HSE03 run on intermetallic RuPdGaAl (F-43m, cubic) finished: DOS near E_F (about ±0.2 eV) = 0.304 states/eV per atom, Fermi velocity averaged over the Fermi surface = 5.601 10⁵ m/s
r2SCAN run on tantalum molybdenum silicide (Ta₃MoSi₂) (Cmmm, orthorhombic) finished: DOS near E_F (about ±0.2 eV) = 0.557 states/eV per atom
r2SCAN run on intermetallic NiCuAl (Amm2, orthorhombic), lattice parameters set to NiCuGa values finished: DOS near E_F (about ±0.2 eV) = 0.352 states/eV per atom
SCAN run on intermetallic TaMoPtNi (Pmmm, orthorhombic) finished: DOS near E_F (about ±0.2 eV) = 0.652 states/eV per atom, Fermi velocity averaged over the Fermi surface = 4.089 10⁵ m/s